DFT results

When a (100)-oriented surface of tetragonal zircon bismuth orthovanadate (I41/amd, no. 141) (t_film = 7.3 Å) is calculated with DFT-PBEsol, the ionization energy is 7.44 eV.